DFT results

[DFT-PBEsol] AgIn [Cmcm]: volume = 20.3 Å³ per atom
[r2SCAN+rVV10] Sn2GeSiO6 [R3]: energy of formation = -2.04 eV per atom